Calculated properties

fcc Fe by GGA-PBEsol (remark: not the ground state) → compression modulus 256 GPa [experimental value: bulk modulus = 127 GPa (fcc, zero-pressure value from linear pressure fit, synchrotron X-ray diffraction)]
Au2 Cd1 Li4 Sn1 in R3m by MACE-MPA-0 (machine-learned potential) → compression modulus 52 GPa
ordered AlAs$_{0.25}$Sb$_{0.75}$ in Amm2 by PBE+D3(BJ) → compression modulus 57 GPa
ordered Sn$_{0.625}$Si$_{0.375}$ in P3m1 by PET-OMAD-S (machine-learned potential) → compression modulus 50 GPa
C3 Nb2 Ta1 in Immm by MACE-MPA-0 (machine-learned potential) → compression modulus 351 GPa
Pt2 Si1 in Fm$\bar{3}$m by GGA-PBEsol → compression modulus 233 GPa
RbCOF3 in P21/c by r²SCAN → compression modulus 19 GPa
ordered Zn$_{0.75}$Hg$_{0.25}$Se in Pm by Stillinger-Weber (force field) → compression modulus 64 GPa
C2 Cr1 Ta1 in P4/mmm by GGA-PBEsol → compression modulus 285 GPa
Lu1 O4 Ta1 in I4$_1$/amd by GGA-PBEsol → compression modulus 150 GPa
Pb6 Se5 Te1 in P$\bar{6}$m2 by PET-OMat-S (machine-learned potential) → compression modulus 36 GPa
ordered Zn$_{0.5}$Cd$_{0.25}$Hg$_{0.25}$Te in P$\bar{4}$2m by Stillinger-Weber (force field) → compression modulus 47 GPa
Sn2Ge3Si3 in P3m1 by GFN1-xTB (tight binding) → compression modulus 66 GPa
F6 K2 Sn1 in P$\bar{3}$m1 by GGA-PBE → compression modulus 24 GPa
Hf$_3$AlC$_2$ MAX phase in P6$_3$/mmc by r²SCAN → compression modulus 164 GPa
As2 B1 Ga1 in P$\bar{4}$m2, constrained to the GaBP$_2$ lattice by PET-OMAD-S (machine-learned potential) → compression modulus 169 GPa